Computed values

4H-SiC (space group P63mc), B on C's site next to a vacancy of C, on the quasi-cubic site of C and the quasi-cubic site of C, net spin 0 μB at charge +1 and 1 μB at charge 0 / DD-r²SCAN (remark: from an extrapolated curve; such barriers missed their lab check, and real ones can be far lower) / height of the crossing point above the initial-state minimum in the configuration coordinate diagram, electron capture at q = +1 0.50 eV
monoclinic zirconium(IV) oxide, substitutional arsenic on the zirconium site, net spin 0 μB at charge +1 and 1 μB at charge 0 / HSE06 (remark: one charge is never the lowest (negative U); one vibration describes it poorly; the host also self-traps holes; such barriers missed their lab check, and real ones can be far lower) / classical hole capture barrier at charge 0 from the configuration coordinate diagram 0.24 eV / Marcus-theory energy barrier to hole capture, initial charge 0 0.08 eV
hafnium zirconate (space group Pc), substitutional tungsten on the hafnium site paired with interstitial hydrogen, net spin 0 μB at charge +3 and 1 μB at charge +2 / r2SCAN (remark: the pair isn't bound at some charges; the host also self-traps holes; such barriers missed their lab check, and real ones can be far lower) / classical hole capture barrier at charge +2 from the configuration coordinate diagram 0.63 eV / Marcus-theory energy barrier to hole capture, initial charge +2 0.56 eV
w-aluminium nitride, substitutional osmium on the aluminum site, net spin 3 μB at charge -2 and 2 μB at charge -3 / HSE06 (remark: such barriers missed their lab check, and real ones can be far lower) / height of the crossing point above the initial-state minimum in the configuration coordinate diagram, electron capture at q = -2 0.10 eV / Marcus electron-capture barrier, q = -2 0.09 eV